crystal, symmetry, system, measured, method, conduction-band effective mass [m₀]
CuHS, Aem2, -, -, HLE17, 0.38
Al2TeS4, C2/m, +3% shear strain between [010] and [100], -, rMS-RPBEl, 0.48
Sn2CdMgSb4, I-4, -, -, HISS, 0.06
VKN2, Fd-3m, -, -, SG4, 0.21
Ti2AgLi3Cs4Te8, C2, "+2% biaxial strain in the (001) plane, other dimensions held", -, DFT-PBEsol, 1.89
Sn2HfSiO8, Pmmn, -, -, DFT-PBEsol, 0.29
36H-SiC, -, "-2.25% biaxial strain in the (0001) plane, other dimensions held", "unstrained SiC (6H, P63mc): electron mass 0.61 m_e", DFT-r2SCAN, 0.52
C12H12N2Te2, P-1, at 4 GPa, -, r2SCAN+D3(BJ), 0.76